Computed values

[r2SCAN with independent particles and HSE06's gap, at long wavelengths] Cs3PdO2 (space group P42/mnm), gap: HSE06, wavelength: 589, thickness: 500: long-wave refractive index by independent particles = 1.97, long-wave birefringence by independent particles = 0.108
[r2SCAN with independent particles and HSE06's gap, at long wavelengths] BrCl10Cs4ISb2 (space group Cmmm, No. 65), gap: HSE06, wavelength: 1550, thickness: 500: long-wave refractive index by independent particles = 2.23, long-wave birefringence by independent particles = 0.429